According to rev-vdW-DF2 on r²SCAN+rVV10 geometries, the reaction Ti-O + H2S → Ti-SH + H-O of one molecule with one Ti-O bond in TiO2 in the amorphous state (one bond chosen as representative, 1.96 Å long, coordination 6 O at the attacked Ti and 3 Ti at the leaving O, angles to the bond at that O 99° and 102°) (remark: barely checked against measurements; a learned potential made the glass; other bonds change too; probably about 0.2 eV too low, to judge by coupled cluster on molecules; the search is unsure in glasses with a metal; the attacked bond doesn't fully break) has a transition-state energy (relative to the free gas and the empty glass) of 3.27 eV and an activation barrier (from the molecule's lowest state beside the bond) of 0.75 eV.
According to r²SCAN on r²SCAN+rVV10 geometries, the reaction Si-O + H2 → Si-H + H-O of one molecule with one Si-O bond in La2Si2O7 in the amorphous state (one representative site: d(Si–O) = 1.61 Å, attacked Si neighbors 4 O, leaving O neighbors 1 Si + 2 La, ∠Si–O–X = 95°, 139° from this bond) (remark: barely checked against measurements; a learned potential made the glass; other bonds change too; probably about 0.2 eV too low, to judge by coupled cluster on molecules; the search is unsure in glasses with a metal; the attacked bond doesn't fully break) has a transition-state energy (relative to the free gas and the empty glass) of 2.69 eV.
At the rev-vdW-DF2 on r²SCAN+rVV10 geometries level, the reaction B-O + H2S → B-SH + H-O of one molecule with one B-O bond in borophosphosilicate glass with three B and two P to 14 Si (modelled as Si28B6P4O75) (at one 1.37 Å bond picked for a low transition state, with the attacked B bonded to 3 O, and the leaving O to 1 B and 1 Si at an angle of 118° to the bond) (remark: barely checked against measurements; the glass is a bond-switching model; probably about 0.2 eV too low, to judge by coupled cluster on molecules; the attacked bond doesn't fully break; a higher saddle may lie on the way) shows a transition-state energy (relative to the free gas and the empty glass) of 0.99 eV and an activation barrier (from the molecule's lowest state beside the bond) of 1.45 eV.
According to r²SCAN+rVV10, the reaction Si-O + HCl → Si-Cl + H-O of one molecule with one Si-O bond in SiOₓ glass (x = 1.75, simulated as Si40O70) (lowest obtained in a survey of bonds of the same type) (remark: barely checked against measurements; the glass is a bond-switching model; probably about 0.2 eV too low, to judge by coupled cluster on molecules) has a transition-state energy (relative to the free gas and the empty glass) of 0.25 eV.
At the r²SCAN on r²SCAN+rVV10 geometries level, the reaction In-O + NH3 → In-NH2 + H-O of one molecule with one In-O bond in In2O3 in the amorphous state (one typical site with d(In–O) = 2.15 Å, CN(attacked In) = 5 O, CN(leaving O) = 4 In, ∠In–O–In = 99°, 102° and 107° to this bond) (remark: barely checked against measurements; a learned potential made the glass; other bonds change too; probably about 0.2 eV too low, to judge by coupled cluster on molecules; the search is unsure in glasses with a metal; the attacked bond doesn't fully break) shows a transition-state energy (relative to the free gas and the empty glass) of 2.72 eV.
According to rev-vdW-DF2//r²SCAN+rVV10, the etch step (*O)3Si(OH) + HF(g) + NH3(g) → (*O)3SiF + H2O(g) + NH3(g) (HF replacing OH, with NH3 as the proton's relay) on α-quartz SiO2(10-10) with 7.6 vicinal silanols per nm² (simulation cell of 1.31 nm²) (remark: r2SCAN+rVV10 missed its lab check on barriers; a higher saddle may lie on the way; the saddle covers only a later part of the step) has a transition-state energy (relative to the separated reactants) of -0.50 eV.
According to RPBE//r²SCAN+rVV10, the etch step (*N)SiF3 + HCl(g) → *NH + SiClF3(g) (HCl breaking the last Si-N back bond; once the site has reacted with 2 HF) on β-phase Si3N4 (0001) surface functionalized with OH at 6.0 groups/nm² and NH at 6.0 groups/nm² (simulation cell of 1.50 nm²) (remark: r2SCAN+rVV10 missed its lab check on barriers; a higher saddle may lie on the way; the reference surface relaxed to a lower form; the surface is metastable, as it has a lower form) has a transition-state energy (relative to the separated reactants) of 1.21 eV and a reverse barrier (from the adsorbed products) of 1.78 eV.
According to r²SCAN on r²SCAN+rVV10 geometries, the reaction Ge-Se + HBr → Ge-Br + H-Se of one molecule with one Ge-Se bond in amorphous GeSe2 (at one 2.44 Å bond picked for a low product, with the attacked Ge bonded to 2 Se, and the leaving Se to 2 Ge at an angle of 94° to the bond) (remark: barely checked against measurements; a learned potential made the glass; probably about 0.2 eV too low, to judge by coupled cluster on molecules; leaves out any barrier to the bond's final parting) has a transition-state energy (relative to the free gas and the empty glass) of 0.58 eV and an activation barrier (from the molecule's lowest state beside the bond) of 0.37 eV.
At the rev-vdW-DF2 on r²SCAN+rVV10 geometries level, the reaction Si-N + HCl → Si-Cl + H-N of one molecule with one Si-N bond in amorphous silicon nitride with excess silicon and 13 at.% incorporated H (SiN:H, simulated as Si52N56H16) (one 1.78 Å Si–N linkage selected for low TS energy, attack at the Si center bearing 3 N and 1 Si, leaving N bridging 3 Si at 103° and 113° to the linkage) (remark: barely checked against measurements; the glass is a bond-switching model; probably about 0.2 eV too low, to judge by coupled cluster on molecules; the attacked bond doesn't fully break) shows a transition-state energy (relative to the free gas and the empty glass) of -0.25 eV and an activation barrier (from the molecule's lowest state beside the bond) of 0.14 eV.
According to r²SCAN on r²SCAN+rVV10 geometries, the reaction Si-H + HBr → Si-Br + H2 of one molecule with one Si-H bond in a-SiC:H with 42 at.% H (modeled as Si40C44H60) (at one 1.49 Å Si–H bond selected for a low transition-state energy, attacked Si coordinated by 1 H and 3 C, leaving H by 1 Si) (remark: barely checked against measurements; the glass is a bond-switching model; probably about 0.2 eV too low, to judge by coupled cluster on molecules) has a transition-state energy (relative to the free gas and the empty glass) of 0.96 eV and an activation barrier (from the molecule's lowest state beside the bond) of 0.64 eV.
At the HSE06-D3(BJ)//r²SCAN+rVV10 level, the etch step (*N)(*O)2Si(NH2) + HCl(g) → (*N)(*O)SiCl(NH2) + *OH (HCl breaking the Si-O back bond) on amorphous Si2N2O surface with 1.7 NH2/nm², 3.4 OH/nm² and 3.4 NH/nm² (at the Si atom initially bonded to two O (1.63, 1.64 Å) and two N (1.71, 1.72 Å), 1.63 Å bond cleaved, 1.18 nm² surface cell) (remark: r2SCAN+rVV10 missed its lab check on barriers; a higher saddle may lie on the way; its edge-sharing tetrahedra may be unusually reactive; one patch of a glass that a learned potential made; one site of one small amorphous model; the saddle covers only a later part of the step; the surface is metastable, as it has a lower form) shows a transition-state energy (relative to the separated reactants) of 0.43 eV.
According to r²SCAN+rVV10, the reaction Sr-O + NH3 → Sr-NH2 + H-O of one molecule with one Sr-O bond in SrTiO3 in the amorphous state (one scissile bond of 2.54 Å picked for a low-energy TS, attacked Sr centre bearing 6 O, departing O bearing 1 Ti and 3 Sr at 98°, 109° and 133° to the scissile bond) (remark: barely checked against measurements; a learned potential made the glass; other bonds change too; probably about 0.2 eV too low, to judge by coupled cluster on molecules; the search is unsure in glasses with a metal; the attacked bond doesn't fully break) has a transition-state energy (relative to the free gas and the empty glass) of 0.17 eV and an activation barrier (from the molecule's lowest state beside the bond) of 0.54 eV.
At the r²SCAN+rVV10 level, the reaction Si-O + NH3 → Si-NH2 + H-O of one molecule with one Si-O bond in TiSi2O6 in the amorphous state (at one 1.66 Å bond of the attacked SiO4 unit, selected for low transition-state energy, the leaving O bridging 1 Si and 1 Ti at an angle of 142°) (remark: barely checked against measurements; a learned potential made the glass; other bonds change too; probably about 0.2 eV too low, to judge by coupled cluster on molecules; the search is unsure in glasses with a metal; the highest of 2 saddles; counted from a lower form of the glass) shows a transition-state energy (relative to the free gas and the empty glass) of -0.17 eV.
At the PBE0-D3(BJ) on r²SCAN+rVV10 geometries level, the reaction Te-O + NH3 → Te-NH2 + H-O of one molecule with one Te-O bond in TeO2 in the amorphous state (a single 2.12 Å bond, picked for its low product energy, between the attacked Te (bound to 4 O) and the leaving O (bound to 2 Te, bond angle 141°)) (remark: barely checked against measurements; a learned potential made the glass; probably about 0.2 eV too low, to judge by coupled cluster on molecules; the highest of 2 saddles) shows a transition-state energy (relative to the free gas and the empty glass) of 1.13 eV.
At the PBE0-D3(BJ) on r²SCAN+rVV10 geometries level, the reaction C=C + NH3 → C(NH2)-CH of one molecule with one C=C bond in hydrogenated amorphous carbon (a-C:H) with 36% H (modelled as C96H54) (at one 1.35 Å bond picked as typical, with the attacked C bonded to 3 C, and the double bond's other C to 1 H and 2 C at angles of 120° and 124° to the bond) (remark: barely checked against measurements; the glass is a bond-switching model; probably about 0.2 eV too low, to judge by coupled cluster on molecules) shows a transition-state energy (relative to the free gas and the empty glass) of 3.31 eV and an activation barrier (from the molecule's lowest state beside the bond) of 3.72 eV.
According to PBE0-D3(BJ) on r²SCAN+rVV10 geometries, the reaction Si-Si + HBr → Si-Br + H-Si of one molecule with one Si-Si bond in amorphous Si:H at 10 at.% H concentration (cell composition H12Si108) (representative site, Si–Si bond 2.29 Å, attacked Si bound to 1 H and 3 Si, leaving Si bound to 4 Si at 103°, 113° and 123° to the bond) (remark: barely checked against measurements; a learned potential made the glass; some cells of the glass have a lower form; probably about 0.2 eV too low, to judge by coupled cluster on molecules; the attacked bond doesn't fully break) has a transition-state energy (relative to the free gas and the empty glass) of 0.88 eV.
According to PBE0-D3(BJ) on r²SCAN+rVV10 geometries, the reaction Si-O + CH3OH → Si-OCH3 + H-O of one molecule with one Si-O bond in Si32P4O74 supercell representing PSG with Si/P = 8 (average of 3 typical bonds) (remark: barely checked against measurements; the glass is a bond-switching model; probably about 0.2 eV too low, to judge by coupled cluster on molecules) has a transition-state energy (relative to the free gas and the empty glass) of 1.80 eV and an activation barrier (from the molecule's lowest state beside the bond) of 2.18 eV.
At the HSE06-D3(BJ)//r²SCAN+rVV10 with a CCSD(T) cluster correction level, the etch step (*Si)2(*SiCl)SiCl + Cl(g) → (*Si)2SiCl2 + *SiCl• (Cl• breaking the Si-Si dimer bond; biaxially strained by -2%) on Cl-terminated Si(100)-(2×1), one Cl per dimer atom (surface area of 1.14 nm² per cell) (remark: this method missed its lab check on barriers; a barrierless path may exist; semilocal DFT tends to lower or remove radicals' barriers; the saddle may be that of another motion; without the halogen atom's spin-orbit coupling) shows a transition-state energy (relative to the separated reactants) of 0.04 eV.
According to r²SCAN on r²SCAN+rVV10 geometries, the reaction Hf-O + NH3 → Hf-NH2 + H-O of one molecule with one Hf-O bond in HfAl2O5 in the amorphous state (average of 2 typical bonds) (remark: barely checked against measurements; a learned potential made the glass; probably about 0.2 eV too low, to judge by coupled cluster on molecules; the search is unsure in glasses with a metal; the molecule may have easier ways to react; at some sites the attacked bond doesn't fully break) has a transition-state energy (relative to the free gas and the empty glass) of 2.74 eV.
At the r²SCAN on r²SCAN+rVV10 geometries level, the reaction Ge-S + H2S → Ge-SH + H-S of one molecule with one Ge-S bond in amorphous GeS2 (at one 2.14 Å bond picked for a low transition state, with the attacked Ge bonded to 3 S, and the leaving S to 2 Ge at an angle of 100° to the bond) (remark: barely checked against measurements; a learned potential made the glass; probably about 0.2 eV too low, to judge by coupled cluster on molecules; the attacked bond doesn't fully break) shows a transition-state energy (relative to the free gas and the empty glass) of 0.07 eV and an activation barrier (from the molecule's lowest state beside the bond) of 0.88 eV.